rhombohedral SnS₂ (tin(IV) sulfide) [R3̄m, No. 166]
functional: GW (G0W0@r2SCAN)
calculated band gap E_g: 2.48 eV
experiment: SnS2 (hexagonal, P-3m1): band gap = 2.22 eV (300 K)